| Compound | Symmetry | System | Theory | Remark | Result |
|---|---|---|---|---|---|
| Al(acetylacetonato)(CH3)2 on a (0001)-oriented Ru substrate | - | acac: acetylacetonate | rev-vdW-DF2 | a pose with a barely broken bond is lower; some starts fell apart, so it may be short-lived | zero-point energy change on adsorption -0.05 eV; net Bader charge on the adsorbate -0.71 e; work function change on adsorption (one adsorbate per 1.59 nm²) -0.61 eV; highest harmonic wavenumber of the adsorbate 3033 cm-1 |
| gas-phase ion-pair formation e⁻ + YCl3(SMe2) → YCl2(SMe2)⁺ + Cl⁻ + e⁻ | - | - | ωB97M-V//ωB97X-D3(BJ) | not checked against measurements | thermochemical threshold energy at 0 K 7.56 eV |
| AsH3 adsorbed on α-cristobalite SiO2(101) with 2.4 × 10¹⁴ OSiMe3 and 2.4 × 10¹⁴ OH per cm² | - | not dissociated, surface concentration 0.61E14 cm-2 | ωB97M-V//r2SCAN+rVV10 | not checked against measurements; one of several forms of this termination | adsorption energy (negative if bound) -0.38 eV |
| hydroxylated α-Al2O3(0001) slab carrying 15.3 bridging OH groups per square nanometer of surface | - | surface O atom (bonded to H and Al, and to Al of the adsorbate; donating 2 H bonds to O; 0.3 Å above the adsorbate-free surface's top heavy atom) beside intact adsorbed AlCl3, adsorption density 0.73 nm⁻² | PBEsol ΔSCF on r2SCAN+rVV10 geometries | its lab check passed, but had no case like this | core-level O 1s binding energy (from the vacuum level of the adsorbate-free surface, calibrated to one measured line) 536.71 eV; core-level O 1s binding-energy shift (relative to the substrate's own line) 2.37 eV |
| a-Si3N4 surface bearing 4.3 NH2 groups and 4.3 NH groups per nm² | - | reaction [CH3O3S]* + HfCl4 → Cl* + [CH3O3S]HfCl3 at a full inhibitor layer of methanesulfonic acid (bound by MeSO3H + NH2* → CH3SO3* + NH3; 3.4 per nm²), 1.16 nm² surface unit cell, gas-phase pressure of 10 Pa | transition-state theory on ωB97M-V//r2SCAN+rVV10 | not checked against measurements; its edge-sharing tetrahedra may be unusually reactive; one patch of a glass that a learned potential made; the slab has a lower form; with estimated vibrations | Arrhenius activation energy of desorption of the gaseous product (250 °C) 1.14 eV; log10 of the rate constant of desorption of the gaseous product in s⁻¹ (250 °C) 8.4 |
| the intermediate in the aqueous cleavage of the Ta-O bond of TaO(OH)2-OTaO(OH)2 (a cluster model of Ta2O5) by HCl | - | 3 further explicit waters, etchant at 1 mol/L, its parts already together, a path on which the metal first binds the new group; at this point: with the bond whole and a new group other than water on the metal | B3LYP-D4/C-PCM | - | Ta-O distance (bond to the leaving group) 2.131 Å; Ta-Cl distance (new bond) 2.495 Å; angle between the new bond and the bond to the leaving group 80 degrees |
| elementary step H2(ads) + F(ads) → HF(ads) + H(ads) on Mo(111) | - | - | RPBE//rev-vdW-DF2 | not checked against measurements | reaction energy (each species adsorbed separately) 0.65 eV |
| Ir | Fm-3m | Cr on Ir's site at the 1/2⟨110⟩ 60° dislocation, Burgers vector 1/2⟨110⟩, line along ⟨110⟩, glide plane (111), one defect per 8.1 Å of line | GGA-PBEsol | - | distance from Cr to its nearest atom (in the bulk) 2.66 Å; Löwdin charge of Cr (in the bulk) 0.30 e |
| the reaction AlH(CH3)2* → Al(CH3)2* + H* on Al/Ni-terminated NiAl(110) | - | - | optB88-vdW//rev-vdW-DF2 | this method puts whole depositions too far uphill | reaction energy (each species adsorbed separately) -0.07 eV |
| amorphous Si28B6P4O75 (BPSG, 3 B : 2 P : 14 Si) | - | reaction Si-O + H2O → Si-OH + H-O of one molecule with one Si-O bond, for one 1.62 Å Si–O bond chosen for its low-energy transition state, attacked Si coordinated by 4 O, leaving O by 2 Si, Si–O–Si angle 133° | PBE0-D3(BJ) on r2SCAN+rVV10 geometries | the glass is a bond-switching model | calculated gap of the cell at Γ (before the molecule comes) 7.81 eV; calculated gap of the cell at Γ (with the molecule beside it, before it reacts) 7.79 eV; calculated gap of the cell at Γ (at the transition state) 7.78 eV; calculated gap of the cell at Γ (in the product) 7.76 eV |
| IGZO | No. 10 | W_In–Va_Zn, ordered cation distribution, stable (not metastable) configuration for each charge state | HSE | the supercell may bias an open shell's anisotropy; not checked against measurements | transition level above the valence band top at a hydrostatic volume change of -1.5% (+2/+1) 0.354 eV; transition level above the valence band top at a hydrostatic volume change of +1.5% (+2/+1) 0.479 eV; transition level above the valence band top at -2% biaxial strain in the (001) plane (+2/+1) 0.619 eV; transition level above the valence band top at +2% biaxial strain in the (001) plane (+2/+1) 0.216 eV; transition level above the valence band top at -1% strain under uniaxial stress along [100] (+2/+1) 0.435 eV; transition level above the valence band top at +1% strain under uniaxial stress along [100] (+2/+1) 0.402 eV |
| tetragonal BaTiO3 | P4mm | P on O's site, on the 1b site with 2 Ti neighbours at a mean 2.05 Å | DD-RSH-CAM | the perfect host is probably unstable at 0 K | distance from the P atom to its nearest neighbour, O (charge +5) 1.53 Å; displacement of the P atom from the lattice site (charge +5) 1.52 Å; distance from the P atom to its nearest neighbour, Ti (charge -1) 2.19 Å; displacement of the P atom from the lattice site (charge -1) 0.12 Å |
| wurtzite beryllium oxide | - | point defect Co_i | DD-RSH-CAM | - | distance from the Co atom to its nearest neighbour, O (charge +3) 1.78 Å; distance from the Co atom to its nearest neighbour, O (charge +1) 1.92 Å; distance from the Co atom to its nearest neighbour, O (charge 0) 1.82 Å; distance from the Co atom to its nearest neighbour, O (charge -1) 1.79 Å; distance from the Co atom to its nearest neighbour, O (charge -2) 1.83 Å; distance from the Co atom to its nearest neighbour, Be (charge -3) 1.87 Å |
| the reaction cyclo[C(CH2CH3)(SiH3)CHCHCHCH]* → cyclo[C(CH2CH3)(SiH2)CHCHCHCH]* + H* on Ni-terminated δ-Ni2Si(100) (axes b < a < c) | - | - | RPBE//rev-vdW-DF2 | it probably has a faster way to split | activation barrier from the adsorbed reactant 0.02 eV; energy of the transition state relative to the gas-phase reactant -1.42 eV |
| bare W(110) surface | - | reaction [C4H4N]* + Mo(CO)6 → [C4H4N]Mo(CO)5* + CO at a full inhibitor layer of pyrrole (bound by pyrrole → C4H4N* + ½ H2; 4.7 per nm²), less one molecule per cell,, lateral cell area: 1.48 nm² | rev-vdW-DF2//r2SCAN+rVV10 | not checked against measurements; from a constrained structure, not a true saddle | transition-state energy (relative to the separated reactants) 2.74 eV; activation barrier (from the adsorbed state) 3.48 eV |
| monoclinic HfO2 | P21/c | S on O's site, on the O site with 3 Hf neighbours at a mean 2.08 Å, net spin 1 μB at charge +3 and 0 μB at charge +2 | DD-r2SCAN | it has rearranged away from the named sites; one charge is never the lowest (negative U); the host also self-traps holes; from an extrapolated curve; such barriers missed their lab check, and real ones can be far lower | classical capture barrier from the configuration-coordinate curves (hole capture at charge +2) 0.00 eV |